Computed values

When IrCu (No. 221) is calculated with DFT (PBEsol), the calculated band gap is 0.00 eV.